With r²SCAN, we obtain for Cs<sub>6</sub>Ge<sub>6</sub>MgSi<sub>2</sub> (Fmm2, #42) (temperature: 300, carriers: electrons, doping: 19) an AMSET-calculated n-type mobility at 300 K along the axis with the second-highest mobility of 22 cm² V⁻¹ s⁻¹, a fraction of electron scattering due to polar phonons in the pure crystal at 300 K of 98 %, an inverse electron lifetime due to polar phonons in the impurity-free crystal at 300 K of 137.8 per ps, an electron drift mobility μ computed using AMSET at a carrier density of 10¹⁹ cm⁻³ and 300 K of 68 cm² V⁻¹ s⁻¹, an electrical conductivity at an electron concentration of 10¹⁹ cm⁻³ and 300 K (AMSET) of 109 S/cm and a peak n-type thermoelectric power factor S²σ at 300 K along the most favorable axis, from AMSET of 8.0 μW/(cm K²).